Simulation summary

TM predicts that zirconium niobium gallium carbide (ZrNbGaC) (space group P3m1) has a density of states within about 0.4 eV of the Fermi energy of 0.356 states/eV per atom.
DFT (PBEsol) predicts that Hf3VRh4 (space group I4/mmm) has a spin polarization around the Fermi energy of 36.52 %, a modulus of rigidity (Hill average) of 58.54 GPa, a Hill-averaged Young's modulus of 159.7 GPa, an elastic tensor component C11 of 267.5 GPa, an elastic tensor component C12 of 128.1 GPa and an elastic tensor component C13 of 178.5 GPa.